DFT results

* Ga4Se3S [#12], 2D sheet, 3L: DFT (LDA) hole mass (harmonic mean over directions) 2.776 m_e
* Sr2MgRhO6 [#148], S(O) center, 1 out of 18: DFT-r2SCAN (remark: not the ground state) substitution energy 2.9 eV